{"formula": "ordered ZrSi0.5Ge0.5", "sg": "Pmn2_1", "xc": "PET-MAD-S 1.6 (machine-learned potential)", "atomic volume [Å3/atom]": 18.2}